Calculated properties

HfO2 in Pca21, Al on Hf's site, charge 0, spin 1/2, about C1 symmetry, nucleus: O with 1 Al at 1.97 Å and 2 Hf at 2.36 to 2.44 Å, with the most spin
functional: r2SCAN on HSE06 geometries
remark: a lower, rearranged state exists; the electron may be partly the host's own; in a test radical the isotropic part was over 25% off the all-electron value
isotropic ¹⁷O hyperfine coupling a: -94.0 MHz
axial ¹⁷O hyperfine coupling b (A∥ = a + 2b): -113 MHz

α-quartz SiO$_{2}$, Fe atom occupying a Si lattice site, charge 0, spin 2, about C2 symmetry, nucleus: O with 2 Si at 1.61 Å, 3.97 Å from the atom with the most spin, mean of 2 alike
functional: r2SCAN on HSE06 geometries
remark: in a test radical the isotropic part was over 25% off the all-electron value
isotropic ¹⁷O hyperfine coupling a: -0.62 MHz
axial ¹⁷O hyperfine coupling b (A∥ = a + 2b): -0.27 MHz

anatase TiO$_{2}$, Cu atom occupying a Ti lattice site, charge -1, spin 1, about D2d symmetry, nucleus: O with 2 Ti at 1.90 to 1.91 Å and 1 Cu at 1.99 Å, 1.99 Å from the atom with the most spin, mean of 2 alike
functional: hybrid DFT (HSE06)
isotropic ¹⁷O hyperfine coupling a: -25.6 MHz
axial ¹⁷O hyperfine coupling b (A∥ = a + 2b): -14.8 MHz
quadrupole coupling eQVzz/h of ¹⁷O: 3.39 MHz
field-gradient asymmetry η: 0.86
net spin on the atom (in its Voronoi cell): 0.174 electrons
net s spin on the atom (in its PAW sphere): 0.007 electrons

monoclinic HfZrO$_{4}$ in Pc, N at an interstitial site, polar orthorhombic phase, Hf and Zr in alternate (001) planes, charge 0, spin 1/2, about C1 symmetry, nucleus: O with 2 Zr at 2.01 to 2.22 Å and 1 Hf at 2.14 Å, 2.53 Å from the atom with the most spin
functional: hybrid DFT (HSE06)
isotropic ¹⁷O hyperfine coupling a: -9.92 MHz
axial ¹⁷O hyperfine coupling b (A∥ = a + 2b): -4.87 MHz
net spin on the atom (in its Voronoi cell): 0.028 electrons
net s spin on the atom (in its PAW sphere): 0.001 electrons
net p spin on the atom (in its PAW sphere): 0.022 electrons

argutite (GeO$_{2}$), Ge vacancy defect, charge 0, spin 1, about Cs symmetry, nucleus: O with 3 Ge at 1.83 to 1.90 Å, 4.49 Å from the atom with the most spin, mean of 2 alike
functional: PBEsol on HSE06 geometries
remark: a lower, rearranged state exists; the state is in doubt; the ground state is unsure
isotropic ¹⁷O hyperfine coupling a: -4.18 MHz
axial ¹⁷O hyperfine coupling b (A∥ = a + 2b): -1.17 MHz
quadrupole coupling eQVzz/h of ¹⁷O: 7.37 MHz
net spin on the atom (in its Voronoi cell): 0.013 electrons

monoclinic ZrO$_{2}$ in P2$_{1}$/c, As atom occupying an O lattice site, charge 0, spin 1/2, on the O site with 3 Zr at a mean 2.09 Å, about C1 symmetry, nucleus: O with 3 Zr at 2.08 to 2.23 Å, 2.6 Å from the atom with the most spin
functional: PBEsol on HSE06 geometries
remark: this charge is never the stable one
isotropic ¹⁷O hyperfine coupling a: -14.5 MHz
axial ¹⁷O hyperfine coupling b (A∥ = a + 2b): -7.23 MHz
quadrupole coupling eQVzz/h of ¹⁷O: -1.11 MHz
net spin on the atom (in its Voronoi cell): 0.050 electrons

α-Al2O3 in R-3c, vacancy of Al, charge 0, spin 3/2, about C3 symmetry, nucleus: O with 4 Al at 1.86 to 2.08 Å, 2.29 Å from the atom with the most spin, mean of 3 alike
functional: DD-PBE0 on HSE06 geometries
remark: the ground state is unsure
isotropic ¹⁷O hyperfine coupling a: -12.1 MHz
axial ¹⁷O hyperfine coupling b (A∥ = a + 2b): -7.64 MHz
quadrupole coupling eQVzz/h of ¹⁷O: 3.33 MHz
net spin on the atom (in its Voronoi cell): 0.129 electrons

monoclinic InGaZnO$_{4}$ in P2/m, Mn atom occupying a Ga lattice site, Ga and Zn ordered in rows, charge +2, spin 1, about Cs symmetry, nucleus: O with 1 Mn at 1.73 Å, 1 Ga at 2.04 Å and 1 Zn at 2.14 Å, 1.73 Å from the atom with the most spin, mean of 2 alike
functional: r2SCAN on HSE06 geometries
remark: in a test radical the isotropic part was over 25% off the all-electron value
isotropic ¹⁷O hyperfine coupling a: -6.07 MHz
axial ¹⁷O hyperfine coupling b (A∥ = a + 2b): -9.65 MHz

rutile SnO2 in P42/mnm, N on O's site next to interstitial H, charge +1, spin 1/2, about Cs symmetry, nucleus: O with 1 H at 0.98 Å and 3 Sn at 2.16 to 2.24 Å, 2.72 Å from the atom with the most spin
functional: PBEsol on HSE06 geometries
remark: a lower, rearranged state exists
isotropic ¹⁷O hyperfine coupling a: 5.06 MHz
axial ¹⁷O hyperfine coupling b (A∥ = a + 2b): -0.43 MHz
quadrupole coupling eQVzz/h of ¹⁷O: -4.24 MHz
net spin on the atom (in its Voronoi cell): -0.004 electrons

HfSiO4 in I41/amd, vacancy of Si, charge -1, spin 1/2, about C1 symmetry, nucleus: O with 1 O at 1.31 Å, part of the defect and with the most spin
functional: hybrid DFT (HSE06)
isotropic ¹⁷O hyperfine coupling a: -60.2 MHz
axial ¹⁷O hyperfine coupling b (A∥ = a + 2b): -117 MHz
quadrupole coupling eQVzz/h of ¹⁷O: 19.1 MHz
field-gradient asymmetry η: 0.56
net spin on the atom (in its Voronoi cell): 0.674 electrons
net s spin on the atom (in its PAW sphere): 0.012 electrons

B4 ZnO, Au atom occupying a Zn lattice site, charge 0, spin 1/2, about Cs symmetry, nucleus: O with 4 Zn at 1.98 Å, 3.23 Å from the atom with the most spin
functional: hybrid DFT (HSE06)
remark: rough, as it's sensitive to the k-mesh
isotropic ¹⁷O hyperfine coupling a: -5.75 MHz
axial ¹⁷O hyperfine coupling b (A∥ = a + 2b): -1.35 MHz

beta-Ga$_{2}$O$_{3}$ in C2/m, Ni atom occupying a Ga lattice site, charge 0, spin 1/2, on the Ga site with 6 O at a mean 2.00 Å, about C1 symmetry, nucleus: O with 3 Ga at 1.85 to 2.03 Å and 1 Ni at 2.12 Å, 2.12 Å from the atom with the most spin
functional: DD-PBE0 on HSE06 geometries
isotropic ¹⁷O hyperfine coupling a: -49.0 MHz
axial ¹⁷O hyperfine coupling b (A∥ = a + 2b): -12.6 MHz
quadrupole coupling eQVzz/h of ¹⁷O: -2.59 MHz
net spin on the atom (in its Voronoi cell): 0.070 electrons